RhCo5 in P4/mmm, no. 123, in the unit cell of RhCu5 | AM05 | N(E) within ~0.2 eV of E_F 1.338 states/eV per atom | spin polarisation of the electronic states near the Fermi level -59.55 % | highest spin magnetic moment among all atomic sites 1.762 μ_B
ordered La2Si1.5Ge0.5O7 in Pm, no. 6 | PBEsol | mean atomic volume 14.9 Å3/atom